Computed values

[r2SCAN+U+rVV10] Bi₃Mn₄O₁₂(NO₃) (P312, #149): vibrational free energy (50 K) = 76 meV/atom, vibrational free energy (100 K) = 74 meV/atom, vibrational free energy (200 K) = 64 meV/atom, vibrational free energy (298 K) = 47 meV/atom, vibrational free energy (600 K) = -39 meV/atom, vibrational free energy (1000 K) = -206 meV/atom
[r²SCAN] Na₃LiWO₅ (P1̄, #2): vibrational free energy (50 K) = 64 meV/atom, vibrational free energy (100 K) = 62 meV/atom, vibrational free energy (200 K) = 53 meV/atom, vibrational free energy (298 K) = 37 meV/atom, vibrational free energy (600 K) = -50 meV/atom, vibrational free energy (1000 K) = -221 meV/atom
[r²SCAN] Mg2NiH4 (C2/c): vibrational free energy (50 K) = 127 meV/atom, vibrational free energy (100 K) = 126 meV/atom, vibrational free energy (200 K) = 119 meV/atom, vibrational free energy (298 K) = 107 meV/atom, vibrational free energy (600 K) = 43 meV/atom, vibrational free energy (1000 K) = -87 meV/atom
[r2SCAN+rVV10] Mg2HgCdSe4 (I-42m): vibrational free energy (50 K) = 27 meV/atom, vibrational free energy (100 K) = 20 meV/atom, vibrational free energy (200 K) = -4 meV/atom, vibrational free energy (298 K) = -40 meV/atom, vibrational free energy (600 K) = -193 meV/atom, vibrational free energy (1000 K) = -454 meV/atom
[r2SCAN+rVV10] weinschenkite (YPO₄·2H₂O): vibrational free energy (50 K) = 160 meV/atom, vibrational free energy (100 K) = 159 meV/atom, vibrational free energy (200 K) = 153 meV/atom, vibrational free energy (298 K) = 142 meV/atom, vibrational free energy (600 K) = 81 meV/atom, vibrational free energy (1000 K) = -44 meV/atom
[r²SCAN] Fe3C-type Pt₃Si: vibrational free energy (50 K) = 28 meV/atom, vibrational free energy (100 K) = 22 meV/atom, vibrational free energy (200 K) = -1 meV/atom, vibrational free energy (298 K) = -36 meV/atom, vibrational free energy (600 K) = -185 meV/atom, vibrational free energy (1000 K) = -442 meV/atom
[r²SCAN] Hf₂Zn (I4/mmm, #139): vibrational free energy (50 K) = 22 meV/atom, vibrational free energy (100 K) = 16 meV/atom, vibrational free energy (200 K) = -8 meV/atom, vibrational free energy (298 K) = -45 meV/atom, vibrational free energy (600 K) = -200 meV/atom, vibrational free energy (1000 K) = -466 meV/atom
[r2SCAN+rVV10] Pr3Au3Bi4 (I-43d): vibrational free energy (50 K) = 15 meV/atom, vibrational free energy (100 K) = 6 meV/atom, vibrational free energy (200 K) = -26 meV/atom, vibrational free energy (298 K) = -70 meV/atom, vibrational free energy (600 K) = -251 meV/atom, vibrational free energy (1000 K) = -551 meV/atom
[r2SCAN+U] Mn6OF11 (C2): vibrational free energy (50 K) = 45 meV/atom, vibrational free energy (100 K) = 43 meV/atom, vibrational free energy (200 K) = 30 meV/atom, vibrational free energy (298 K) = 8 meV/atom, vibrational free energy (600 K) = -100 meV/atom, vibrational free energy (1000 K) = -302 meV/atom
[r²SCAN] LaC₂IO₆ (C2/c, #15): vibrational free energy (50 K) = 96 meV/atom, vibrational free energy (100 K) = 93 meV/atom, vibrational free energy (200 K) = 82 meV/atom, vibrational free energy (298 K) = 63 meV/atom, vibrational free energy (600 K) = -25 meV/atom, vibrational free energy (1000 K) = -191 meV/atom
[r²SCAN] NiPt₅ (Cmmm, #65): vibrational free energy (50 K) = 23 meV/atom, vibrational free energy (100 K) = 18 meV/atom, vibrational free energy (200 K) = -6 meV/atom, vibrational free energy (298 K) = -42 meV/atom, vibrational free energy (600 K) = -195 meV/atom, vibrational free energy (1000 K) = -458 meV/atom
[r2SCAN+rVV10] In5Bi3 (I4/mcm): vibrational free energy (50 K) = 7 meV/atom, vibrational free energy (100 K) = -6 meV/atom, vibrational free energy (200 K) = -50 meV/atom, vibrational free energy (298 K) = -106 meV/atom, vibrational free energy (600 K) = -322 meV/atom, vibrational free energy (1000 K) = -668 meV/atom
[r2SCAN+U] K₂CoF₄ (C2/m, #12): vibrational free energy (50 K) = 38 meV/atom, vibrational free energy (100 K) = 35 meV/atom, vibrational free energy (200 K) = 19 meV/atom, vibrational free energy (298 K) = -7 meV/atom, vibrational free energy (600 K) = -130 meV/atom, vibrational free energy (1000 K) = -350 meV/atom
[r²SCAN] LiPF₆ (R3̄, #148): vibrational free energy (50 K) = 76 meV/atom, vibrational free energy (100 K) = 74 meV/atom, vibrational free energy (200 K) = 65 meV/atom, vibrational free energy (298 K) = 50 meV/atom, vibrational free energy (600 K) = -32 meV/atom, vibrational free energy (1000 K) = -195 meV/atom
[r2SCAN+rVV10] ordered Hg₀.₅Zn₀.₅Se (Cm, #8): vibrational free energy (50 K) = 21 meV/atom, vibrational free energy (100 K) = 14 meV/atom, vibrational free energy (200 K) = -15 meV/atom, vibrational free energy (298 K) = -55 meV/atom, vibrational free energy (600 K) = -222 meV/atom, vibrational free energy (1000 K) = -503 meV/atom
[r2SCAN+rVV10] C₄H₅FO₂ (P2₁/c, #14): vibrational free energy (50 K) = 201 meV/atom, vibrational free energy (100 K) = 199 meV/atom, vibrational free energy (200 K) = 192 meV/atom, vibrational free energy (298 K) = 180 meV/atom, vibrational free energy (600 K) = 125 meV/atom, vibrational free energy (1000 K) = 13 meV/atom
[r2SCAN+rVV10] ordered Ba₀.₅Ca₀.₅As (P6̄m2, #187): vibrational free energy (50 K) = 24 meV/atom, vibrational free energy (100 K) = 18 meV/atom, vibrational free energy (200 K) = -6 meV/atom, vibrational free energy (298 K) = -41 meV/atom, vibrational free energy (600 K) = -193 meV/atom, vibrational free energy (1000 K) = -455 meV/atom
[r²SCAN] Ca3Al2Si3O12 (Ia-3d): vibrational free energy (50 K) = 89 meV/atom, vibrational free energy (100 K) = 88 meV/atom, vibrational free energy (200 K) = 84 meV/atom, vibrational free energy (298 K) = 73 meV/atom, vibrational free energy (600 K) = 10 meV/atom, vibrational free energy (1000 K) = -126 meV/atom
[r²SCAN] Cs₂Li₂GeO₄ (P1̄, #2): vibrational free energy (50 K) = 58 meV/atom, vibrational free energy (100 K) = 54 meV/atom, vibrational free energy (200 K) = 40 meV/atom, vibrational free energy (298 K) = 17 meV/atom, vibrational free energy (600 K) = -90 meV/atom, vibrational free energy (1000 K) = -288 meV/atom
[r2SCAN+rVV10] BaSrMgSbP (Cmc2₁, #36): vibrational free energy (50 K) = 26 meV/atom, vibrational free energy (100 K) = 21 meV/atom, vibrational free energy (200 K) = -2 meV/atom, vibrational free energy (298 K) = -36 meV/atom, vibrational free energy (600 K) = -184 meV/atom, vibrational free energy (1000 K) = -439 meV/atom
[r²SCAN] YMn₂Ge₂ (I4/mmm, #139): vibrational free energy (50 K) = 31 meV/atom, vibrational free energy (100 K) = 27 meV/atom, vibrational free energy (200 K) = 9 meV/atom, vibrational free energy (298 K) = -21 meV/atom, vibrational free energy (600 K) = -154 meV/atom, vibrational free energy (1000 K) = -390 meV/atom
[r²SCAN] SrMg₃(P₂O₇)₂ (P2₁/c, #14): vibrational free energy (50 K) = 94 meV/atom, vibrational free energy (100 K) = 93 meV/atom, vibrational free energy (200 K) = 86 meV/atom, vibrational free energy (298 K) = 74 meV/atom, vibrational free energy (600 K) = 5 meV/atom, vibrational free energy (1000 K) = -138 meV/atom
[r2SCAN+U+rVV10] K₂Ni(CO₃)₂·4H₂O (P2₁/c, #14): vibrational free energy (50 K) = 167 meV/atom, vibrational free energy (100 K) = 165 meV/atom, vibrational free energy (200 K) = 158 meV/atom, vibrational free energy (298 K) = 145 meV/atom, vibrational free energy (600 K) = 81 meV/atom, vibrational free energy (1000 K) = -46 meV/atom
[r2SCAN+U] Zn₄MnO₅ (P3m1, #156): vibrational free energy (50 K) = 58 meV/atom, vibrational free energy (100 K) = 56 meV/atom, vibrational free energy (200 K) = 45 meV/atom, vibrational free energy (298 K) = 26 meV/atom, vibrational free energy (600 K) = -71 meV/atom, vibrational free energy (1000 K) = -255 meV/atom
[r²SCAN] Ag2GaAlO4 (I-4): vibrational free energy (50 K) = 61 meV/atom, vibrational free energy (100 K) = 58 meV/atom, vibrational free energy (200 K) = 43 meV/atom, vibrational free energy (298 K) = 20 meV/atom, vibrational free energy (600 K) = -87 meV/atom, vibrational free energy (1000 K) = -284 meV/atom
[r²SCAN] La3In5O12 (Ia-3d): vibrational free energy (50 K) = 55 meV/atom, vibrational free energy (100 K) = 53 meV/atom, vibrational free energy (200 K) = 41 meV/atom, vibrational free energy (298 K) = 21 meV/atom, vibrational free energy (600 K) = -80 meV/atom, vibrational free energy (1000 K) = -270 meV/atom
[r2SCAN+rVV10] ordered SrSe₀.₇₅S₀.₂₅ (R3̄m, #166): vibrational free energy (50 K) = 24 meV/atom, vibrational free energy (100 K) = 19 meV/atom, vibrational free energy (200 K) = -4 meV/atom, vibrational free energy (298 K) = -39 meV/atom, vibrational free energy (600 K) = -189 meV/atom, vibrational free energy (1000 K) = -447 meV/atom
[r2SCAN+rVV10] SbSeI (Pnma, #62): vibrational free energy (50 K) = 18 meV/atom, vibrational free energy (100 K) = 9 meV/atom, vibrational free energy (200 K) = -22 meV/atom, vibrational free energy (298 K) = -64 meV/atom, vibrational free energy (600 K) = -240 meV/atom, vibrational free energy (1000 K) = -532 meV/atom
[r²SCAN] Ce2(CN2)N2 (P-3m1): vibrational free energy (50 K) = 81 meV/atom, vibrational free energy (100 K) = 79 meV/atom, vibrational free energy (200 K) = 69 meV/atom, vibrational free energy (298 K) = 51 meV/atom, vibrational free energy (600 K) = -37 meV/atom, vibrational free energy (1000 K) = -207 meV/atom
[r²SCAN] LaInTeO6 (P-31c): vibrational free energy (50 K) = 65 meV/atom, vibrational free energy (100 K) = 63 meV/atom, vibrational free energy (200 K) = 53 meV/atom, vibrational free energy (298 K) = 35 meV/atom, vibrational free energy (600 K) = -55 meV/atom, vibrational free energy (1000 K) = -230 meV/atom
[r²SCAN] In₃S₄ (Fd3̄m, #227): vibrational free energy (50 K) = 28 meV/atom, vibrational free energy (100 K) = 23 meV/atom, vibrational free energy (200 K) = 2 meV/atom, vibrational free energy (298 K) = -31 meV/atom, vibrational free energy (600 K) = -175 meV/atom, vibrational free energy (1000 K) = -424 meV/atom
[r²SCAN] cubic Laves phase ZrCo₂: vibrational free energy (50 K) = 34 meV/atom, vibrational free energy (100 K) = 31 meV/atom, vibrational free energy (200 K) = 14 meV/atom, vibrational free energy (298 K) = -13 meV/atom, vibrational free energy (600 K) = -139 meV/atom, vibrational free energy (1000 K) = -365 meV/atom